{"formula": "Pd2IrMg3Y3(11-20) surface", "sg": "No. 189", "case": "terminated by 2 Mg over IrPd2", "xc": "r²SCAN", "work function [eV]": 3.52}
{"formula": "B2 W0.5Mo0.5(1 1 1) surface", "case": "terminated by Mo over W", "xc": "r²SCAN", "work function [eV]": 4.07}
{"formula": "Nb2HfC3(0001) surface", "sg": "No. 164", "case": "terminated by half a layer of Hf over C", "xc": "r²SCAN", "work function [eV]": 3.47}
{"formula": "Sc5SiS5(2 0 -1) surface", "sg": "No. 12", "case": "terminated by Sc3SiS2 over Sc2S3", "xc": "r²SCAN", "work function [eV]": 3.76}
{"formula": "2-MnP4", "sg": "P-1", "case": "(10-1) surface, ending in P over P and Mn", "xc": "r²SCAN", "work function [eV]": 5.29}
{"formula": "W3Mo", "sg": "Immm", "case": "(101) surface, ending in W over W and Mo", "xc": "r²SCAN", "work function [eV]": 4.04}
{"formula": "SrAs(10-10) surface", "sg": "No. 189", "case": "terminated by Sr over 2 As, Sr and Sr2As2", "xc": "r2SCAN+rVV10", "work function [eV]": 2.76}
{"formula": "Ni3Ca2Ba2C5(2 0 -1) surface", "sg": "No. 12", "case": "terminated by half a layer of NiC over Ba", "xc": "r²SCAN", "work function [eV]": 2.65}
{"formula": "OsUB4(0 1 0) surface", "sg": "No. 65", "case": "terminated by U over 2 B", "xc": "r²SCAN", "work function [eV]": 3.10}
{"formula": "Au2V3(1 0 3) surface", "sg": "No. 139", "case": "terminated by V over Au", "xc": "r²SCAN", "work function [eV]": 4.10}
{"formula": "K8Na3Tl13", "sg": "R-3m", "case": "(10-11) surface, ending in 2 K over Tl", "xc": "r²SCAN", "work function [eV]": 1.99}
{"formula": "tetragonal Ni2BaP4(2 1 1) surface", "case": "terminated by NiP over BaP2", "xc": "r²SCAN", "work function [eV]": 3.87}